DFT results

crystal  symmetry  case  functional  remark  result
Hg1 Mg2 Mn1 Te4  P3m1  -  SCAN  not the ground state  net spin moment 0.62 Bohr magnetons per atom
Sn3 Te5 Zn2  R-3m  at a pressure of 4 GPa  r2SCAN  -  ΔV/V0 -6.749 %